r2SCAN on HSE06 geometries gives a defect pair of an O vacancy and a substitutional Ca impurity at the Al site (V_O–Ca_Al) in alpha-Al2O3 (charge +2, spin 1/2, about C1 symmetry, nucleus: Al with 6 O at 1.84 to 2.02 Å, 2.02 Å from the atom with the most spin) (remark: the isotropic part lacks core polarization) an isotropic ²⁷Al hyperfine coupling a of -11.2 MHz and an axial ²⁷Al hyperfine coupling b (A∥ = a + 2b) of 0.71 MHz.
DD-PBE0 on HSE06 geometries predicts that a substitutional Mn impurity at the Al site (Mn_Al) in wurtzite AlN in P63mc (charge +1, spin 3/2, about Cs symmetry, nucleus: Al with 4 N at 1.87 to 1.89 Å, 3.16 Å from the atom with the most spin, mean of 2 alike) (remark: the isotropic part lacks core polarization) has an isotropic ²⁷Al hyperfine coupling a of 6.34 MHz and an axial ²⁷Al hyperfine coupling b (A∥ = a + 2b) of 0.83 MHz.